Calculations on Cu on Zn's site in wurtzite ZnO (space group P63mc) (charge +1, spin 1, about C1 symmetry, nucleus: Zn with 4 O at 1.95 to 2.04 Å, 3.27 Å from the atom with the most spin) with DD-PBE0 on HSE06 geometries yield a quadrupole coupling eQVzz/h of ⁶⁷Zn of 12.1 MHz and a net spin on the atom (in its Voronoi cell) of 0.005 electrons.